According to MS2, NbTaLi2O6 (space group P4/m) has a formation energy per atom of -2.66 eV/atom.
At the PBE+D3(BJ) level, SnPbO2Te (space group I4mm) shows a formation energy per atom of -0.87 eV/atom.